Calculated properties

Cs2O8IBr (space group I-4m2)
functional: DFT-PBEsol
conduction-band effective mass: 0.73 m₀

ordered Sc0.5Al0.5N (space group P2/m), neutral H interstitial defect, 24-atom supercell, referenced to the pure elements
functional: DFT-r2SCAN
formation energy E_f: 2.20 eV

NiSbTe(001) slab (space group P213), film thickness 9.4 Å
functional: MS-PBEl
DOS within ~0.2 eV of EF: 0.464 states/eV per atom

AcTlSe2(11-20) slab (space group R-3m), film thickness 11.3 Å
functional: DFT-HSE06
electron affinity χ: 2.43 eV